Calculated properties

Compound  Symmetry  Functional  CBM effective mass [m_e]
ScSb3Se2Te4  R3m  vdW-DF-cx  0.14
Zn2Si2P3Sb  C2  DFT (PBEsol)  0.27